Computed values

Formula & Space group & Case & Functional & Result & observed \\
\hline
wurtzite zinc telluride & P6_3mc & - & PBE & lowest optical phonon at the zone centre (negative if imaginary) 40.94 cm⁻¹ & - \\
WBiF & P-6m2 & at 1 GPa & MS2 & density of states within about 0.2 eV of the Fermi level 1.127 states/eV per atom & - \\
TiSn3O8 & Immm & - & PBE & volume 12.1 Å³ per atom & - \\
hexagonal HfSiO4 (hafnium(IV) silicate) & P-6m2 & - & GW (G0W0@PBE) & computed band gap 7.07 eV & HfSiO4 (amorphous): band gap = 6.0 eV \\
cubic tricesium antimonide & Fm-3m & P = 2 GPa & PET-OMAD-S (machine-learned potential) & volume 40.3 Å³ per atom & - \\
InAlO3 & P63/mmc & -1% biaxial strain in the (10-10) plane & r2SCAN & computed smallest direct gap 3.434 eV & - \\
Ga6AlSb7 & Cm & - & PET-OMat-S (machine-learned potential) & formation energy -0.14 eV per atom & - \\
wurtzite gallium monoarsenide & P6_3mc & - & GW (G0W0@PBE) & computed smallest direct gap 0.974 eV & GaAs (F-43m): band gap = 1.5 eV (300 K) \\